Simulation summary

| Crystal | Theory | Remark | E_act vs. separately adsorbed reactants [eV] |
|---|---|---|---|
| surface reaction CH2C(C)C(CH3)CO(ads) + O(ads) → CHC(C)C(CH3)CO(ads) + OH(ads) on Ru(10-15) | rev-vdW-DF2 | this method missed its lab check; the barrier may be far too high, as the path may not begin at the reactant's lowest pose | 2.38 |
| surface reaction (CH3)3CN(ads) + O(ads) → CH3C(CH2)(CH3)N(ads) + OH(ads) on Mo(110) | rev-vdW-DF2 | this method missed its lab check | 1.57 |